DFT results

[DFT (PBE)] Ge-I, substitutional phosphorus dopant, 1 in 54: lattice parameter a = 5.768 Å, average bond length at the dopant site (4 nearest neighbors) = 2.472 Å, ΔV/V (per-atom volumes) = 0.211 %
[DFT (PBE)] WMo3S4Se4 (Pm), neutral molybdenum-on-selenium antisite defect (site 2 of 4), 24-atom cell: total spin magnetic moment of the cell = 2 μB, largest local spin magnetic moment μ_spin = 2.104 μB
[DFT (PBEsol)] CoNi3Si8 (Pmmm), platinum atom occupying a nickel lattice site (site 2 of 2), 1 in 6: substitutional energy = 0.07 eV
[DFT (PBE)] WMoO4, ruthenium atom occupying a molybdenum lattice site in a sheet, 1 in 6: electron affinity (EA) = 5.87 eV
[DFT (PBE)] Li3CaMnN3 (R-3), copper atom occupying a calcium lattice site, 1 in 4 (remark: doubtful: the moment doesn't fit the electron count, so bands are partly filled on this k-mesh): total spin magnetic moment of the cell = 0.817 μB, largest local spin magnetic moment μ_spin = 1.576 μB
[optB88-vdW] Ba4Sc2TaNbO12 (I4/mmm) (remark: doubtful): reciprocal of the direction-averaged inverse hole effective mass = 1.722 m0
[PBEsol+D3(BJ)] wurtzite GaSb (P63mc), (10-10) surface, 3.7 Å film: electron affinity (EA) = 3.57 eV; vs experimental value: GaSb (zincblende, F-43m): electron affinity = 4.03 eV (300 K)
[DFT (PBEsol)] W3GeSi5 (Cm), gallium atom occupying a silicon lattice site (site 1 of 5), 1 in 15: lattice parameter a = 8.551 Å, lattice parameter b = 3.220 Å, unit-cell edge length c = 9.677 Å, average bond length at the dopant site (10 nearest neighbors) = 2.651 Å, ΔV/V (per-atom volumes) = 0.588 %
[HSE06@PBE] (11-20) PbSnSeTe surface (R3m), 8.7 Å film: calculated band gap = 1.17 eV
[PBE+D3(BJ)] (11-20) In2PSb surface (R3m), 8.8 Å film: electron affinity (EA) = 3.87 eV
[DFT (PBEsol)] (11-20) V2CP MAX phase surface, 6.1 Å film: DOS near EF (about ±0.2 eV) = 0.840 states/eV per atom
[MACE-MPA-0 (machine-learned potential)] RhNiAs (P4/nmm), (100) surface, 8.9 Å film: surface energy γ = 1.34 J/m^2
[DFT (PBE)] (11-20) Co2AsI surface (P-6m2), 7.2 Å film: work function Φ = 4.42 eV
[DFT (PBE)] GeSi3O8 (C2/m), N substituting for O (site 1 of 3), 1 in 24: total spin magnetic moment of the cell = 1 μB, largest local spin magnetic moment μ_spin = 0.543 μB
[r²SCAN+D3(BJ)] GaGeTe (R-3m), neutral copper interstitial defect, 24-atom cell, from the pure elements: E_form = 1.71 eV
[DFT (PBEsol)] alumotantite (AlTaO4): ΔEf = -3.03 eV per atom
[DFT (r2SCAN)] In5AlN6 (P3m1), sulfur atom occupying a nitrogen lattice site (site 6 of 6), 1 in 18 (remark: doubtful: it includes the strain energy of another functional's geometry): substitutional energy = 0.05 eV
[PET-OMAD-S (machine-learned potential)] Pb2SSe (R-3m), bismuth atom occupying a lead lattice site, 1 in 14: substitutional energy = 0.59 eV
[PET-OMat-S (machine-learned potential)] Li2MgPb (P63/mmc): ΔEf = -0.23 eV per atom
[optB88-vdW] NbMoS4 (P-6m2), neutral vacant sulfur site (next to 3 Nb), 24-atom cell: DOS near EF (about ±0.4 eV) = 0.283 states/eV per atom
[DFT (LDA)] TiMoSeTe3 (P3m1), antimony atom occupying a molybdenum lattice site, 1 in 4 (remark: doubtful: it includes the strain energy of another functional's geometry): substitutional energy = 2.63 eV
[SevenNet-l3i5 (machine-learned potential)] MgCdZnO3 (P-3m1): Voigt–Reuss–Hill shear modulus = 55.08 GPa, Young's modulus E in the Hill approximation = 147.3 GPa, C11 = 221.7 GPa, C12 = 115.8 GPa, C13 = 104.1 GPa, C33 = 272.6 GPa
[MACE-MPA-0 (machine-learned potential)] NbMoGe4 (Pmc21), neutral native niobium interstitial, 24-atom cell, from the pure elements: E_form = 3.47 eV
[PET-MAD-S 1.6 (machine-learned potential)] GaAlPSb (R3m): ΔEf = -0.22 eV per atom
[DFT (PBE)] GeSi2N4 (P21/m), (010) surface, 7.4 Å film: ionisation energy = 5.82 eV
[MACE-MPA-0 (machine-learned potential)] AlGa3N4 (Pm-3m): enthalpy of mixing ΔH_mix from the Fm-3m end members AlN and GaN = 35.34 meV atom⁻¹
[DFT (PBE)] Sn2GeSb6Te12, sheet: ΔEf = -0.14 eV per atom
[DFT (PBEsol)] (0001) CoTiO3 surface (R-3), 4.6 Å film: surface energy γ = 0.74 J/m^2
[DFT (PBEsol)] Zr3Ta2C5 (R-3m): DOS near EF (about ±0.2 eV) = 0.293 states/eV per atom
[DFT (PBEsol)] K2Mg2SbAs (C2/c), S substituting for As, 1 in 4: calculated largest eigenvalue gap in the neighborhood of the Fermi level = 1.090 eV, calculated energy separation between the highest filled and lowest empty states = 0.000 eV
[WC] CdHg4S5 (Imm2), arsenic atom occupying a sulfur lattice site (next to 2 Cd and 2 Hg), 10% As: calculated energy separation between the highest filled and lowest empty states = 0.000 eV
[DFT (PBEsol)] (001) NaCl-type KH surface, 5.6 Å film: film thickness (nucleus to nucleus) = 2.812 Å